Relaxed structures from a DFT study of OH adsorbed on bare Ag(111)

They can include metastable forms and reference structures, such as a clean host or a free molecule. Learned potentials proposed many of the starting structures, and made any amorphous part.

A slab (Ag64HO), relaxed in rev-vdW-DF2 with the first 32 atoms held:
66
Lattice="11.6167 0 0 -5.8084 10.0604 0 0 0 24.18" pbc="T T F"
Ag 0 1.676 5.037
Ag 2.905 1.676 5.037
Ag 5.808 1.676 5.037
Ag 8.713 1.676 5.037
Ag -1.452 4.192 5.037
Ag 1.452 4.192 5.037
Ag 4.356 4.192 5.037
Ag 7.26 4.192 5.037
Ag -2.905 6.707 5.037
Ag 0 6.707 5.037
Ag 2.905 6.707 5.037
Ag 5.808 6.707 5.037
Ag -4.356 9.222 5.037
Ag -1.452 9.222 5.037
Ag 1.452 9.222 5.037
Ag 4.356 9.222 5.037
Ag 1.452 0.838 7.409
Ag 4.356 0.838 7.409
Ag 7.26 0.838 7.409
Ag 10.165 0.838 7.409
Ag 0 3.354 7.409
Ag 2.905 3.354 7.409
Ag 5.808 3.354 7.409
Ag 8.713 3.354 7.409
Ag -1.452 5.869 7.409
Ag 1.452 5.869 7.409
Ag 4.356 5.869 7.409
Ag 7.26 5.869 7.409
Ag -2.905 8.383 7.409
Ag 0 8.383 7.409
Ag 2.905 8.383 7.409
Ag 5.808 8.383 7.409
Ag 11.601 0.015 9.744
Ag 1.432 2.522 9.743
Ag 10.153 2.522 9.746
Ag 2.9 0.003 9.774
Ag 8.684 0.004 9.775
Ag 4.339 2.523 9.754
Ag 7.247 2.525 9.759
Ag 2.886 5.037 9.753
Ag 5.791 5.04 9.76
Ag 8.698 5.037 9.759
Ag -0.018 5.054 9.776
Ag -1.458 7.56 9.789
Ag 1.426 7.561 9.789
Ag 4.342 7.558 9.753
Ag 7.245 7.556 9.754
Ag -0.015 10.058 9.789
Ag -0.018 1.687 12.118
Ag 2.868 1.713 12.116
Ag 5.792 1.722 12.095
Ag 8.713 1.714 12.114
Ag -1.484 4.173 12.115
Ag 1.452 4.175 12.114
Ag 4.341 4.203 12.127
Ag 7.236 4.206 12.127
Ag -0.024 6.589 12.144
Ag -2.951 6.699 12.095
Ag 2.919 6.699 12.089
Ag 5.791 6.715 12.128
Ag -4.405 9.235 12.116
Ag 4.371 9.231 12.114
Ag -1.578 9.296 12.147
Ag 1.543 9.303 12.143
O -0.003 8.386 13.538
H 0.012 8.378 14.511

A slab (Ag64HO), relaxed in vdW-DF2 with the first 32 atoms held:
66
Lattice="12.2405 0 0 -6.1203 10.6006 0 0 0 25.4784" pbc="T T F"
Ag 0 1.767 5.308
Ag 3.061 1.767 5.308
Ag 6.12 1.767 5.308
Ag 9.181 1.767 5.308
Ag -1.53 4.417 5.308
Ag 1.53 4.417 5.308
Ag 4.59 4.417 5.308
Ag 7.65 4.417 5.308
Ag -3.061 7.067 5.308
Ag 0 7.067 5.308
Ag 3.061 7.067 5.308
Ag 6.12 7.067 5.308
Ag -4.59 9.717 5.308
Ag -1.53 9.717 5.308
Ag 1.53 9.717 5.308
Ag 4.59 9.717 5.308
Ag 1.53 0.883 7.807
Ag 4.59 0.883 7.807
Ag 7.65 0.883 7.807
Ag 10.71 0.883 7.807
Ag 0 3.534 7.807
Ag 3.061 3.534 7.807
Ag 6.12 3.534 7.807
Ag 9.181 3.534 7.807
Ag -1.53 6.184 7.807
Ag 1.53 6.184 7.807
Ag 4.59 6.184 7.807
Ag 7.65 6.184 7.807
Ag -3.061 8.834 7.807
Ag 0 8.834 7.807
Ag 3.061 8.834 7.807
Ag 6.12 8.834 7.807
Ag -0.003 0.009 10.26
Ag -1.527 2.649 10.265
Ag 1.521 2.649 10.259
Ag 4.585 2.652 10.274
Ag 7.651 2.653 10.281
Ag -0.003 5.323 10.305
Ag 3.054 5.298 10.271
Ag 6.115 5.304 10.284
Ag 9.179 5.299 10.282
Ag -1.515 7.961 10.344
Ag 1.508 7.964 10.348
Ag 4.589 7.957 10.272
Ag 7.646 7.955 10.274
Ag -3.046 10.593 10.301
Ag -0.001 10.582 10.344
Ag 3.039 10.592 10.305
Ag 3.119 7.033 12.742
Ag 0.003 1.766 12.787
Ag 3.03 1.815 12.791
Ag 6.117 1.829 12.75
Ag 9.212 1.817 12.783
Ag -1.558 4.365 12.783
Ag 1.564 4.373 12.79
Ag 4.595 4.421 12.807
Ag 7.636 4.426 12.796
Ag -0.016 6.825 12.846
Ag -3.115 7.04 12.751
Ag 6.119 7.061 12.807
Ag -4.646 9.72 12.791
Ag 4.646 9.71 12.789
Ag -1.734 9.836 12.843
Ag 1.732 9.853 12.846
O 0.014 8.826 14.05
H 0.018 8.825 15.022

A slab (Ag64HO), relaxed in RPBE with the first 32 atoms held:
66
Lattice="11.9096 0 0 -5.9548 10.314 0 0 0 24.7896" pbc="T T F"
Ag 0 1.719 5.165
Ag 2.978 1.719 5.165
Ag 5.955 1.719 5.165
Ag 8.932 1.719 5.165
Ag -1.488 4.298 5.165
Ag 1.488 4.298 5.165
Ag 4.466 4.298 5.165
Ag 7.443 4.298 5.165
Ag -2.978 6.876 5.165
Ag 0 6.876 5.165
Ag 2.978 6.876 5.165
Ag 5.955 6.876 5.165
Ag -4.466 9.454 5.165
Ag -1.488 9.454 5.165
Ag 1.488 9.454 5.165
Ag 4.466 9.454 5.165
Ag 1.488 0.859 7.596
Ag 4.466 0.859 7.596
Ag 7.443 0.859 7.596
Ag 10.421 0.859 7.596
Ag 0 3.439 7.596
Ag 2.978 3.439 7.596
Ag 5.955 3.439 7.596
Ag 8.932 3.439 7.596
Ag -1.488 6.017 7.596
Ag 1.488 6.017 7.596
Ag 4.466 6.017 7.596
Ag 7.443 6.017 7.596
Ag -2.978 8.595 7.596
Ag 0 8.595 7.596
Ag 2.978 8.595 7.596
Ag 5.955 8.595 7.596
Ag 2.978 0 10.019
Ag 8.897 0.001 10.022
Ag 11.893 0.016 9.98
Ag 1.467 2.585 9.98
Ag 4.448 2.587 9.992
Ag 7.43 2.588 9.998
Ag 10.409 2.586 9.984
Ag -0.018 5.188 10.023
Ag 2.958 5.163 9.991
Ag 5.937 5.168 9.999
Ag 8.917 5.164 9.998
Ag 4.451 7.749 9.991
Ag 7.427 7.747 9.992
Ag -1.493 7.752 10.037
Ag 1.459 7.753 10.037
Ag -0.016 10.31 10.037
Ag -0.018 1.73 12.412
Ag 2.938 1.759 12.41
Ag 5.938 1.777 12.386
Ag 8.935 1.76 12.409
Ag -1.523 4.275 12.409
Ag 1.489 4.278 12.408
Ag 4.45 4.309 12.424
Ag 7.417 4.313 12.424
Ag -3.035 6.862 12.386
Ag 3.003 6.862 12.378
Ag 5.937 6.885 12.424
Ag -4.519 9.469 12.41
Ag 4.484 9.464 12.408
Ag -0.027 6.74 12.458
Ag -1.631 9.537 12.459
Ag 1.594 9.547 12.457
O -0.004 8.598 13.851
H 0.009 8.591 14.821
